{"formula": "rhombohedral CoVN2", "sg": "R-3m, #166", "xc": "MACE-MPA-0 (machine-learned potential)", "atomic volume [Å³ per atom]": 8.2}